A Ga atom (bonded to 4 O; 3.94 Å from the defect) at an O vacancy holding one H (charge +1; as H on metal; the missing O was bonded to 2 In and 1 Zn; nearest metals In at 2.1 Å, In at 2.1 Å, Zn at 2.3 Å, Ga at 2.9 Å and Zn at 3.1 Å) in InGaZnO$_{4}$ in the amorphous phase was studied in LAK on r2SCAN geometries (remark: such values missed their lab check; a learned potential made the glass; the structure isn't a minimum in HSE06), where its NQCC C_Q for Ga-71 equals 13.0 MHz.